Calculated properties

YCuTe2O8 (P-1) was studied in PBEsol, where its bulk modulus B0 equals 80 GPa.
TaWSi2C4 (P3m1) was studied in PET-OMAD-S (machine-learned potential), where its elastic constant C44 equals 49.55 GPa, its Hill-averaged Poisson ratio equals 0.331, its speed of sound (longitudinal, polycrystalline) equals 6.337 km s⁻¹, its isotropic aggregate VS equals 3.183 km s⁻¹ and its Debye temperature from elastic constants equals 466.7 K.
Within PET-OMat-S (machine-learned potential), the magnesium mercury selenide MgHgSe2 (I-42d) (uniaxially strained by -2% along [001]) (remark: without LO-TO splitting) is found to have a highest Γ-point phonon frequency of 270 cm⁻¹.
Pd3S2 (R32) was studied in HSE06, where its density of states within about 0.2 eV of the Fermi energy equals 0.280 states/eV per atom.
Cu3Au-type Au3Li was studied in r2SCAN, where its density of states within about 0.2 eV of the Fermi energy equals 0.314 states/eV per atom, its mean magnitude of the group velocity on the Fermi surface equals 7.969 10⁵ m/s, its orientationally averaged unscreened plasma frequency equals 6.654 eV and its product of resistivity and electron mean free path, averaged over directions equals 11.84 10⁻¹⁶ Ω m².
Within RPA@r2SCAN, TiAsH (F-43m) is found to have a ΔEf of 0.1 eV atom⁻¹.
Zr2PtS3Se3 (P3m1) was studied in optB88-vdW, where its theoretical band gap equals 0.4 eV.
Within HSE06, Zn2Mn2S3Te (Pm) is found to have a ΔEf of -0.8 eV atom⁻¹.
Within r2SCAN, the scandium cadmium aluminum oxide ScCd3AlO6 (R3m) (cell parameters taken from ScZn3AlO6) is found to have a theoretical Eg^dir of 1.471 eV.
Within PBEsol, CdSiF6 (Fm-3m) is found to have a volume of 15 Å^3/atom.
Within r2SCAN, IrNiSi (P42/mmc) is found to have a wavenumber of the lowest-lying optical phonon at the Brillouin zone centre (negative if imaginary) of 129.5 cm⁻¹, a ρph(300 K) in the ab plane of 5.487 uOhm cm, a c-axis ρe-ph at room temperature of 8.212 uOhm cm, a total EPC strength λ of 0.203 and an electronic mean free path ℓ at room temperature of 18.06 nm.
InGaNAs (P3m1) was studied in optB88-vdW, where its volume equals 20 Å^3/atom.